Relaxed structures from a DFT study of these cases:
- interstitial B in ScAl (Pm-3m)
- a neutral Al vacancy in ScAl (Pm-3m)
- B trapped at a vacancy of Al in ScAl (Pm-3m)
- a neutral Sc vacancy in ScAl (Pm-3m)
- B trapped at a vacancy of Sc in ScAl (Pm-3m); B next to 4 Al and 3 Sc
- B migration by the interstitial mechanism in ScAl (Pm-3m)

They can include metastable forms, forms that only their symmetry keeps from distorting, and reference structures, such as a clean host or a free molecule. Many lattices were held, and may come from another functional. Learned potentials proposed many of the starting structures, and made any amorphous part.

A supercell (54 Al, 1 B and 54 Sc atoms), relaxed in r2SCAN:
109
Lattice="10.1124 0 10.1124 0 10.1124 10.1124 0 -10.1124 10.1124" pbc="T T T"
Al 1.686 1.613 5.02
Al 1.685 -1.681 5.126
Sc 0.036 3.379 6.703
Sc 0.037 -6.731 6.775
Sc 3.403 0.027 6.753
Al 1.685 -1.67 8.352
Al 5.12 -1.665 8.362
Al 1.686 1.689 8.428
Al 5.045 1.757 8.44
Al 1.685 5.066 8.431
Al 1.684 -4.967 8.461
Sc 3.421 -3.275 10.053
Sc 3.387 -0.008 10.091
Sc 6.725 0.024 10.085
Sc 0.024 3.376 10.134
Sc 3.347 3.376 10.134
Sc 0.083 -6.74 10.194
Sc 3.29 -6.74 10.191
Sc 6.777 3.379 10.156
Al 1.686 -8.731 11.805
B 1.687 -6.736 11.794
Al 5.018 -4.959 11.789
Al 1.683 -4.739 11.783
Al 1.686 -1.676 11.793
Al 5.114 -1.675 11.796
Al 8.369 -1.677 11.795
Al 1.686 1.636 11.796
Al 8.463 1.607 11.8
Al 5.046 1.688 11.798
Al 1.686 5.12 11.791
Al 5.043 5.072 11.792
Al 1.686 8.443 11.795
Sc 0.084 -6.729 13.398
Sc 3.289 -6.725 13.398
Sc 6.706 -6.729 13.434
Sc 6.777 3.384 13.434
Sc 6.759 -3.377 13.504
Sc 3.418 -3.281 13.532
Sc 10.099 -3.344 13.496
Sc 10.061 -0.076 13.538
Sc 3.385 -0.01 13.5
Sc 6.724 0.021 13.509
Sc 0.025 3.381 13.453
Sc 3.346 3.381 13.455
Sc 6.724 6.735 13.504
Sc 3.384 6.769 13.497
Sc 3.423 10.036 13.539
Al 5.035 -8.372 15.137
Al 5.034 -5.086 15.14
Al 8.442 -5.109 15.147
Al 1.684 -4.964 15.137
Al 8.448 1.739 15.136
Al 5.043 1.761 15.146
Al 5.041 5.003 15.148
Al 8.451 5.026 15.139
Al 1.684 -1.677 15.237
Al 5.116 -1.674 15.225
Al 8.366 -1.69 15.226
Al 1.685 1.692 15.16
Al 1.685 5.069 15.161
Al 5.118 8.423 15.227
Sc 6.744 -10.025 16.848
Sc 3.334 -6.733 16.815
Sc 10.081 -3.38 16.837
Sc 3.404 0.026 16.831
Sc 6.741 0.086 16.847
Sc 6.742 3.382 16.85
Sc 3.402 6.732 16.837
Sc 6.742 -6.73 16.851
Sc 3.401 -3.38 16.87
Sc 6.743 -3.442 16.854
Sc 10.08 0.028 16.866
Sc 3.334 3.381 16.888
Sc 6.742 6.671 16.853
Sc 10.08 6.733 16.872
Al 1.685 -1.673 18.465
Al 5.117 -1.684 18.476
Al 8.364 -1.665 18.475
Al 8.366 8.43 18.477
Al 8.448 -8.375 18.562
Al 5.041 -5.112 18.557
Al 8.451 -5.091 18.568
Al 1.684 1.61 18.563
Al 5.037 1.736 18.56
Al 8.437 1.757 18.552
Al 5.034 5.022 18.566
Al 8.441 5 18.558
Sc 6.723 -3.374 20.195
Sc 3.384 -3.341 20.204
Sc 10.062 -3.273 20.165
Sc 3.422 -0.071 20.168
Sc 6.757 0.023 20.196
Sc 10.096 -0.007 20.204
Sc 6.759 6.739 20.195
Sc 10.099 6.771 20.204
Sc 10.062 10.041 20.169
Sc 6.705 3.378 20.268
Al 8.467 -4.959 21.902
Al 5.114 -1.677 21.908
Al 8.367 -1.675 21.908
Al 5.019 1.607 21.914
Al 8.435 1.687 21.91
Al 8.438 5.072 21.903
Sc 10.065 -3.279 23.645
Sc 6.759 0.021 23.622
Sc 10.098 -0.01 23.61
Al 8.367 -1.673 25.336
Al 8.441 1.762 25.257
Sc 10.078 0.027 26.944

A supercell (54 Al, 1 B and 54 Sc atoms), relaxed in r2SCAN:
109
Lattice="10.1124 0 10.1124 0 10.1124 10.1124 0 -10.1124 10.1124" pbc="T T T"
Sc 3.382 -0.016 3.401
Al 1.686 -1.732 5.027
Al 1.686 1.737 4.999
Sc 0.095 0.011 6.727
Sc 3.276 0.011 6.728
Sc 0.05 -6.692 6.77
Sc 3.373 3.34 6.759
Al 5.104 -1.512 8.253
Al 5.064 1.583 8.346
Al 1.686 -1.69 8.445
Al 1.685 1.703 8.475
Al 1.686 5.006 8.479
Al 1.686 -4.972 8.562
Sc 3.648 -3.18 9.926
Sc 3.381 0.014 10.131
Sc 6.751 -0.037 10.062
Sc 6.698 3.314 10.062
Sc 3.429 3.355 10.115
Sc 3.376 6.72 10.139
Sc 0.086 -10.056 10.2
Sc 0.026 -6.598 10.38
Sc 3.345 -6.597 10.381
Al 1.684 -4.497 11.238
Al 5.257 -4.966 11.704
Al 1.686 -1.82 11.714
Al 8.421 -1.645 11.796
Al 5.095 1.641 11.819
Al 8.339 1.614 11.764
Al 1.686 1.741 11.795
Al 1.686 5.061 11.792
Al 5.156 5.087 11.763
Al 5.109 -1.692 11.865
Al 1.686 8.38 11.854
Al 1.686 -8.256 12.095
B 1.689 -5.947 12.687
Sc 0.022 -3.638 13.337
Sc 3.349 -3.639 13.338
Sc 0.044 -0.029 13.431
Sc 3.328 -0.029 13.433
Sc 3.415 3.428 13.428
Sc 6.746 -6.752 13.5
Sc 10.053 -3.373 13.496
Sc 6.784 -3.328 13.543
Sc 6.722 -0.006 13.544
Sc 10.102 -0.016 13.514
Sc 6.738 3.361 13.5
Sc 3.432 6.739 13.497
Sc 6.698 6.784 13.543
Sc 3.661 -6.868 13.611
Sc 9.826 3.245 13.609
Al 1.686 -5.345 14.998
Al 1.685 -1.806 15.012
Al 4.916 -1.769 15.116
Al 4.956 1.719 15.137
Al 1.685 1.783 15.065
Al 1.686 5.065 15.113
Al 8.395 -5.074 15.221
Al 5.139 -5.021 15.249
Al 5.089 5.038 15.221
Al 8.345 5.091 15.248
Al 5.136 -8.558 15.306
Al 8.418 -1.61 15.271
Al 8.348 1.555 15.305
Al 5.066 8.503 15.272
Sc 0.09 -3.449 16.799
Sc 3.281 -3.449 16.799
Sc 10.11 -3.383 16.844
Sc 0.106 0.028 16.822
Sc 3.264 0.027 16.822
Sc 3.373 6.729 16.844
Sc 6.765 -6.799 16.863
Sc 6.732 -3.321 16.895
Sc 6.522 0.005 16.85
Sc 6.72 3.313 16.864
Sc 10.11 3.34 16.871
Sc 3.322 3.419 16.883
Sc 6.753 6.792 16.895
Al 8.381 -1.512 18.366
Al 5.054 -5.053 18.497
Al 8.383 -5.122 18.545
Al 4.876 -1.662 18.52
Al 8.421 1.583 18.459
Al 5.101 4.99 18.544
Al 8.429 5.059 18.498
Al 8.608 8.45 18.521
Al 8.572 -8.374 18.621
Al 1.685 -1.717 18.58
Al 4.913 1.737 18.621
Al 1.685 1.831 18.658
Sc 9.835 -3.18 20.039
Sc 6.682 -3.273 20.124
Sc 6.801 6.839 20.124
Sc 6.734 -0.038 20.174
Sc 10.103 0.013 20.244
Sc 6.785 3.313 20.174
Sc 10.055 3.355 20.227
Sc 3.285 0.057 20.312
Sc 10.109 6.719 20.251
Al 8.227 -4.966 21.816
Al 5.062 -1.645 21.908
Al 5.145 1.614 21.876
Al 8.389 1.641 21.931
Al 8.327 5.088 21.875
Al 8.374 -1.693 21.978
Sc 10.07 3.429 23.539
Sc 6.762 -0.005 23.656
Al 8.569 -1.769 25.226
Al 8.53 1.72 25.247
Sc 6.964 0.006 26.962

A supercell (53 Al, 1 B and 54 Sc atoms), relaxed in r2SCAN:
108
Lattice="10.1124 0 10.1124 0 10.1124 10.1124 0 -10.1124 10.1124" pbc="T T T"
Sc 0.105 0.105 3.474
Sc 3.266 0.104 3.473
Sc 0.105 3.266 3.474
Al 1.685 -1.782 5.056
B 1.687 1.686 5.057
Sc 0.104 0.104 6.64
Sc 3.265 0.104 6.64
Sc 0.105 3.265 6.639
Sc 3.266 3.266 6.641
Sc 3.382 -3.371 6.753
Sc 6.742 -0.012 6.753
Al 1.685 -5.06 8.423
Al 1.684 -1.661 8.403
Al 5.02 -1.649 8.391
Al 5.032 1.684 8.403
Al 1.685 5.032 8.403
Al 1.685 1.685 8.529
Sc 3.383 -6.729 10.111
Sc 0.002 -3.371 10.113
Sc 3.368 -3.371 10.112
Sc 6.742 -3.371 10.113
Sc 3.383 -0.013 10.114
Sc 6.742 0.002 10.113
Sc 10.099 -0.013 10.111
Sc 3.383 3.383 10.114
Sc 6.741 3.368 10.113
Sc 0.002 6.741 10.113
Sc 3.368 6.741 10.113
Al 1.686 -8.427 11.697
Al 1.686 -5.081 11.823
Al 5.019 -5.093 11.835
Al 1.685 -1.682 11.802
Al 5.054 -1.684 11.802
Al 8.464 -1.649 11.836
Al 1.685 1.685 11.779
Al 5.052 1.685 11.802
Al 8.451 1.686 11.823
Al 1.685 5.052 11.802
Al 5.054 5.054 11.802
Al 1.685 8.451 11.823
Sc 6.741 -6.731 13.473
Sc 3.382 -3.371 13.473
Sc 6.741 -3.371 13.488
Sc 10.101 -3.371 13.473
Sc 0.005 0.005 13.488
Sc 3.365 0.005 13.488
Sc 6.741 -0.012 13.472
Sc 0.005 3.365 13.488
Sc 3.365 3.365 13.488
Sc 6.741 3.382 13.473
Sc 3.382 6.742 13.473
Sc 6.741 6.741 13.488
Sc 3.266 -6.847 13.587
Al 5.152 -8.428 15.17
Al 5.03 -5.082 15.169
Al 8.431 -5.061 15.169
Al 1.686 -4.961 15.169
Al 1.685 -1.701 15.169
Al 5.051 -1.681 15.169
Al 8.453 -1.66 15.168
Al 1.685 1.685 15.169
Al 5.071 1.685 15.169
Al 8.331 1.686 15.169
Al 8.452 5.03 15.169
Al 1.685 5.071 15.169
Al 5.051 5.051 15.169
Al 5.031 8.453 15.169
Sc 6.742 -3.371 16.85
Sc 0.005 0.005 16.85
Sc 0.005 3.365 16.85
Sc 3.365 3.365 16.85
Sc 6.742 6.742 16.85
Sc 6.741 -6.73 16.865
Sc 3.382 -3.371 16.866
Sc 10.1 -3.371 16.865
Sc 3.365 0.005 16.85
Sc 6.742 -0.012 16.865
Sc 6.741 3.382 16.866
Sc 10.1 6.741 16.865
Al 8.43 -8.427 18.536
Al 5.02 -5.092 18.503
Al 8.428 -5.058 18.536
Al 1.684 -1.682 18.536
Al 5.055 -1.684 18.536
Al 8.463 -1.649 18.503
Al 5.053 1.685 18.536
Al 8.451 1.685 18.515
Al 8.463 5.02 18.502
Al 5.054 5.054 18.536
Al 8.429 8.428 18.536
Al 1.685 1.685 18.559
Sc 10.099 -6.729 20.224
Sc 6.742 -3.371 20.225
Sc 3.383 -0.013 20.224
Sc 6.742 0.003 20.225
Sc 10.099 -0.013 20.227
Sc 6.742 3.368 20.225
Sc 10.099 3.383 20.226
Al 8.463 -5.093 21.948
Al 8.429 -1.684 21.915
Al 5.02 -1.649 21.947
Al 5.031 1.685 21.934
Al 8.43 1.685 21.915
Al 8.428 5.054 21.915
Sc 10.101 -3.371 23.585
Sc 6.741 -0.012 23.585
Al 8.431 -1.681 25.281
Al 8.411 1.685 25.281

A supercell (54 Al, 1 B and 53 Sc atoms), relaxed in r2SCAN:
108
Lattice="10.1124 0 10.1124 0 10.1124 10.1124 0 -10.1124 10.1124" pbc="T T T"
Sc 0.017 3.239 3.305
Sc 0.04 -0.041 3.572
Al 1.729 -1.73 5.144
Al 1.741 1.674 5.12
Sc 0.031 3.389 6.723
Sc 0.021 -3.411 6.764
Sc 0 -0.001 6.799
Sc 3.41 -0.022 6.765
Sc 0.017 6.81 6.876
Al 5.113 1.773 8.345
Al 1.733 1.738 8.382
Al 1.74 4.991 8.437
Al 1.706 -5.065 8.513
Al 1.688 -1.69 8.452
Al 5.065 -1.707 8.513
Sc 6.829 0.115 10.001
Sc 3.377 0.052 10.062
Sc 3.412 3.354 10.137
Sc 0.035 6.536 10.149
Sc 3.297 6.815 10.13
Sc 3.355 -3.356 10.155
Sc 6.715 3.397 10.217
Al 1.479 -8.677 11.592
Al 8.676 -1.48 11.592
Al 8.766 1.346 11.612
Al 1.451 8.661 11.559
Al 1.601 -5.095 11.716
Al 1.596 -1.597 11.697
Al 5.095 -1.601 11.715
Al 5.03 -5.032 11.78
Al 5.062 1.602 11.823
Al 1.684 1.669 11.795
Al 1.722 4.969 11.84
Al 5.01 5.101 11.864
Sc 3.288 -6.781 13.404
Sc 3.282 -3.282 13.394
Sc 6.779 -3.29 13.404
Sc 6.872 -0.018 13.417
Sc 6.803 3.308 13.438
Sc 0.018 6.821 13.406
Sc 3.271 6.841 13.382
Sc 3.29 10.094 13.405
Sc 6.688 -6.69 13.512
Sc 0.042 -3.345 13.461
Sc 3.345 -0.043 13.46
Sc 3.401 3.315 13.52
Sc 0.023 3.35 13.528
Sc 6.795 6.711 13.521
Al 4.902 -4.904 15.01
Al 5.002 -8.47 15.119
Al 1.66 -5.026 15.138
Al 8.469 -5.003 15.118
Al 5.024 -1.66 15.139
Al 1.744 5.108 15.121
Al 4.985 5.126 15.097
Al 5.003 8.368 15.121
Al 8.437 -1.742 15.232
Al 1.604 -1.604 15.213
Al 1.703 1.597 15.179
Al 5.049 1.591 15.164
Al 8.413 1.698 15.241
Al 8.52 5.063 15.164
Sc 6.553 -6.554 16.658
Sc 3.397 -6.683 16.796
Sc 6.681 -3.398 16.796
Sc 6.722 -0.032 16.836
Sc 0.1 3.401 16.828
Sc 6.661 3.45 16.767
Sc 6.71 10.012 16.828
Sc 3.294 -3.295 16.895
Sc 3.321 3.311 16.913
Sc 3.407 6.705 16.912
Sc 6.8 6.791 16.913
Sc 3.301 -0.017 16.99
Al 8.114 -8.114 18.227
Al 8.338 -5.114 18.457
Al 5.12 -1.741 18.549
Al 8.374 -1.736 18.494
Al 5.127 1.707 18.519
Al 8.343 1.77 18.452
Al 8.405 4.985 18.519
Al 5.012 -5.013 18.579
Al 5.056 5.055 18.63
Al 1.481 -1.483 18.794
Al 1.495 1.343 18.884
Al 8.767 8.613 18.883
B 9.36 -9.364 19.476
Sc 9.996 -6.828 20.114
Sc 6.757 -3.413 20.25
Sc 10.059 -3.379 20.174
Sc 6.794 0.006 20.222
Sc 10.049 0.061 20.161
Sc 3.302 3.237 20.243
Sc 10.105 3.318 20.222
Sc 6.874 6.808 20.244
Sc 3.575 -0.036 20.261
Sc 6.727 3.385 20.257
Al 8.509 -5.062 21.936
Al 8.442 -1.686 21.908
Al 5.142 -1.723 21.952
Al 5.119 1.675 21.97
Al 8.381 1.73 21.962
Al 8.437 4.992 21.971
Sc 6.761 -0.024 23.64
Sc 10.068 0.043 23.597
Al 8.513 -1.704 25.292
Al 8.351 1.761 25.338
Sc 10 0.111 27.061

A supercell (54 Al, 1 B and 53 Sc atoms), relaxed in r2SCAN:
108
Lattice="10.1124 0 10.1124 0 10.1124 10.1124 0 -10.1124 10.1124" pbc="T T T"
B 0 -0.001 0.004
Sc 0 0.001 3.51
Al 1.693 -1.695 5.1
Al 1.695 1.695 5.1
Sc 0 -3.381 6.731
Sc 3.38 -0.001 6.73
Sc 0 3.38 6.73
Sc 0 -6.841 6.844
Sc 0 0 6.802
Sc 6.841 0 6.845
Sc 0 6.841 6.845
Al 1.7 -5.008 8.412
Al 1.72 -1.72 8.399
Al 5.008 -1.7 8.413
Al 1.721 1.721 8.398
Al 5.007 1.699 8.412
Al 1.7 5.007 8.412
Sc 3.273 -6.84 10.112
Sc 0.001 -6.591 10.112
Sc 3.386 -3.386 10.113
Sc 0 -3.319 10.112
Sc 6.841 -3.271 10.112
Sc 0.001 0.001 10.112
Sc 3.319 0 10.112
Sc 6.591 0.001 10.112
Sc 0 3.318 10.112
Sc 6.84 3.272 10.112
Sc 3.386 3.386 10.113
Sc 0.001 6.591 10.112
Sc 3.271 6.84 10.112
Al 1.411 -8.701 11.521
Al 8.703 -1.409 11.52
Al 8.702 1.411 11.521
Al 1.41 8.703 11.52
Al 5.057 -5.055 11.764
Al 1.7 -5.008 11.812
Al 1.72 -1.72 11.825
Al 5.008 -1.7 11.812
Al 1.721 1.72 11.827
Al 5.007 1.699 11.813
Al 1.699 5.007 11.812
Al 5.056 5.057 11.764
Sc 0 -6.84 13.382
Sc 3.31 -6.802 13.424
Sc 6.804 -3.309 13.423
Sc 0 0 13.423
Sc 6.841 0 13.381
Sc 6.803 3.31 13.424
Sc 0 6.841 13.38
Sc 3.309 6.803 13.423
Sc 6.708 -6.708 13.522
Sc 0 -3.38 13.494
Sc 3.404 -3.404 13.521
Sc 3.38 -0.001 13.495
Sc 0 3.38 13.495
Sc 3.405 3.405 13.522
Sc 6.709 6.709 13.52
Al 1.694 -1.695 15.125
Al 1.695 1.695 15.125
Al 5.057 -8.473 15.169
Al 1.64 -5.055 15.169
Al 5.057 -5.054 15.168
Al 8.472 -5.056 15.168
Al 8.419 -1.694 15.212
Al 5.056 -1.641 15.168
Al 5.056 1.639 15.168
Al 8.418 1.694 15.212
Al 1.64 5.057 15.168
Al 5.057 5.058 15.168
Al 8.472 5.057 15.169
Al 5.057 8.471 15.169
Sc 0.001 0.001 16.713
Sc 3.405 -6.708 16.815
Sc 6.709 -3.403 16.816
Sc 6.732 -0.001 16.843
Sc 6.708 3.404 16.815
Sc 3.404 6.709 16.816
Sc 6.802 -6.802 16.913
Sc 3.31 -3.31 16.914
Sc 3.311 3.311 16.913
Sc 6.803 6.803 16.914
Sc 3.271 0 16.956
Al 8.412 -5.008 18.526
Al 5.104 -1.7 18.526
Al 8.393 -1.719 18.512
Al 5.105 1.699 18.524
Al 8.392 1.72 18.511
Al 8.413 5.007 18.526
Al 5.056 -5.056 18.574
Al 5.057 5.057 18.574
Al 8.702 -8.701 18.816
Al 1.41 -1.409 18.817
Al 1.411 1.411 18.816
Al 8.704 8.704 18.818
Sc 6.727 -3.386 20.225
Sc 3.521 0.001 20.224
Sc 6.793 0 20.225
Sc 6.726 3.385 20.225
Al 8.413 -5.008 21.924
Al 5.104 -1.7 21.924
Al 8.393 -1.719 21.937
Al 5.104 1.699 21.925
Al 8.392 1.72 21.938
Al 8.413 5.007 21.924
Sc 3.272 0 23.494
Sc 6.732 -0.001 23.607
Al 8.419 -1.695 25.238
Al 8.417 1.694 25.237

A supercell (54 Al, 1 B and 53 Sc atoms), relaxed in r2SCAN:
108
Lattice="10.1124 0 10.1124 0 10.1124 10.1124 0 -10.1124 10.1124" pbc="T T T"
Sc 3.268 0 3.267
Al 1.683 -1.671 5.112
Al 1.683 1.671 5.112
Sc 0.005 -3.413 6.704
Sc 0.006 3.412 6.704
Sc 3.387 0 6.775
Sc 6.746 0 6.759
Al 1.763 -4.98 8.415
Al 5.057 -1.751 8.443
Al 1.694 -1.748 8.398
Al 1.694 1.748 8.398
Al 5.057 1.75 8.442
Al 1.763 4.98 8.415
Sc 6.789 0 9.945
Sc 3.334 0 10.041
Sc 0.023 -6.504 10.138
Sc 0.023 6.504 10.138
Sc 3.382 -3.361 10.154
Sc 6.778 -3.38 10.216
Sc 3.382 3.361 10.154
Sc 6.778 3.38 10.216
Al 8.78 -1.377 11.367
Al 8.779 1.378 11.369
Al 1.456 -8.668 11.566
Al 1.455 8.669 11.565
Al 5.066 -1.578 11.739
Al 5.065 1.578 11.74
Al 4.974 -5.095 11.837
Al 1.66 -1.642 11.763
Al 1.66 1.642 11.763
Al 4.974 5.096 11.837
Al 1.735 -5.002 11.861
Al 1.735 5.002 11.861
Sc 6.91 0 13.334
Sc 3.277 -6.867 13.39
Sc 6.757 -3.286 13.42
Sc 10.071 -3.241 13.37
Sc 10.072 3.241 13.37
Sc 6.756 3.286 13.42
Sc 3.276 6.868 13.39
Sc 6.695 -6.744 13.522
Sc 0.038 -3.343 13.498
Sc 3.381 -3.27 13.499
Sc 3.357 0 13.465
Sc 0.039 3.343 13.498
Sc 3.381 3.27 13.499
Sc 6.696 6.744 13.522
Sc 10.091 0 13.634
Al 5.013 -8.486 15.132
Al 1.711 -5.097 15.079
Al 4.956 -5.053 15.06
Al 8.461 -5.056 15.103
Al 1.711 5.097 15.079
Al 4.955 5.053 15.059
Al 8.461 5.056 15.103
Al 5.013 8.486 15.132
Al 8.397 -1.702 15.223
Al 1.631 -1.567 15.185
Al 5.07 -1.547 15.185
Al 5.07 1.547 15.185
Al 1.632 1.567 15.185
Al 8.397 1.702 15.223
Sc 3.407 -6.732 16.804
Sc 6.709 -6.729 16.816
Sc 6.663 -3.438 16.771
Sc 6.663 3.438 16.771
Sc 3.407 6.732 16.804
Sc 6.708 6.728 16.815
Sc 0.1 -3.377 16.886
Sc 3.306 -3.294 16.868
Sc 6.758 0 16.879
Sc 10.09 0 16.924
Sc 3.307 3.294 16.867
Sc 0.1 3.376 16.886
Sc 3.226 0 17.033
Al 8.379 -5.031 18.491
Al 8.372 -1.793 18.488
Al 5.109 -1.717 18.511
Al 5.109 1.716 18.511
Al 8.371 1.793 18.488
Al 8.379 5.031 18.491
Al 8.488 -8.248 18.602
Al 5 -5.057 18.57
Al 5 5.057 18.57
Al 8.486 8.247 18.602
Al 1.256 -1.377 18.898
Al 1.259 1.378 18.897
B 9.352 10.112 19.463
Sc 6.707 -3.416 20.235
Sc 10.102 -3.351 20.219
Sc 3.255 -3.251 20.186
Sc 3.526 0 20.197
Sc 6.802 0 20.199
Sc 10.057 0 20.164
Sc 3.255 3.251 20.186
Sc 6.707 3.416 20.236
Sc 10.102 3.35 20.219
Al 5.109 -1.674 21.905
Al 8.394 -1.737 21.914
Al 5.109 1.673 21.905
Al 8.394 1.737 21.914
Al 8.418 -4.98 22.001
Al 8.418 4.98 22.001
Sc 6.765 0 23.613
Sc 10.051 0 23.551
Al 8.442 -1.731 25.285
Al 8.442 1.731 25.285
Sc 9.944 0.001 27.026
